r2SCAN+U gives the (110) surface of BaVAs2O8 (P21/c) (ending in Ba over O, from the bulk band edges) a conduction band minimum below the vacuum level of 3.3 eV.
HSE06 gives the (01-1) surface of C12H12Br2N2Zn (P-1) (ending in Br over H, H (out of 3 H), half a plane of C, C, ZnH (out of ZnCH2), N, H, CBr, CH2 (out of CH3) and 2 C, from the bulk band edges) a conduction band minimum below the vacuum level of 2.8 eV.
HSE06 predicts that the (001) surface plane of AgBiCu2F8 (I422) (outermost layer a half layer of Cu, subsurface 4 F, from the bulk band edges) has a conduction band minimum below the vacuum level of 4.0 eV.
HSE06 predicts that the (10-1) surface plane of Ba2SiTe2S2 (P2_1/m) (outermost layer Ba, subsurface Te, from the bulk band edges) has a conduction band minimum below the vacuum level of 2.1 eV.